Computed values

adsorbate-free Ru (0001) facet, Mo atom (bonded to 8 C, and to 4 Ru of the surface) of intact adsorbed Mo(C6H6)2, coverage 0.99 per nm² / PBEsol ΔSCF on r2SCAN+rVV10 geometries (remark: its lab check passed, but had no case like this; partly dissociated, with a bond stretched by over 18%; its calibration, in a metal, may not carry over; at best metastable, as a reacted form is lower; less sure for a transition metal in a compound) / EB(Mo 3d5/2) (EF = 0, calibrated to one experimental line): 227.95 eV
adsorbate-free Mo (110) facet, surface Mo atom (bonded to H and 10 Mo, and to C of the adsorbate; 0.1 Å above the adsorbate-free surface's top heavy atom) beside intact adsorbed Ta(NtBu)(NEt2)3, coverage 0.65 per nm² / r2SCAN ΔSCF on r2SCAN+rVV10 geometries (remark: its lab check passed, but had no case like this) / EB(Mo 3d5/2) (EF = 0, calibrated to one experimental line): 227.70 eV / EB(Mo 3d5/2) − EB(substrate Mo 3d5/2): -0.19 eV / Mo 3d5/2 initial-state shift vs. the substrate line: -0.07 eV / final-state term of ΔEB(Mo 3d5/2) relative to the substrate peak: -0.12 eV
sandwich of non-crystalline SiO₂ between molybdenum (110) slabs enriched in oxygen by 1.8 atoms per nm², Mo atom (bonded to 1 O at 2.36 Å, 8 Mo at 2.52 to 3.05 Å and 1 La at 3.10 Å; bonded to the added La; in the electrode's outer plane) at La on Mo's site (1.6 Å into the amorphous SiO2 from the electrode's outer plane) in a stack / PBEsol ΔSCF on r2SCAN geometries (remark: atoms' shifts narrowly missed their lab check; one small model of the interface; the stack has a lower, rebuilt form; includes a wider rearrangement of the stack; atoms move off their sites) / Mo 3d5/2 core-electron binding energy (CEBE) from the Fermi level, with one-line calibration to experiment: 227.66 eV / Mo 3d binding energy shift with respect to the average peak position within the electrode without the defect: -0.47 eV / initial-state component of the Mo 3d binding-energy shift, referenced to the average peak position inside the electrode in the defect-free structure: -0.33 eV / Mo 3d CLS, final-state part (ref. electrode interior mean, no defect): -0.14 eV
hydroxylated (010) surface of β-Ga₂O₃ with OH densities of 5.8 nm⁻² (terminal) and 5.8 nm⁻² (bridging), Mo atom (bonded to 6 F, and to O of the surface) of intact adsorbed MoF6, coverage 0.73 per nm² / HSE06 ΔSCF on r2SCAN+rVV10 geometries (remark: its lab check passed, but had no case like this; its calibration, in a metal, may not carry over; at best metastable, as a reacted form is lower; a bond of the surface opens; less sure, as electrons probably drifted into a level that the hole pulls down; functionals disagree widely; less sure for a transition metal in a compound) / Mo 3d5/2 core ionization energy (relative to the vacuum level of the surface with no adsorbate, calibrated using one experimental peak): 241.22 eV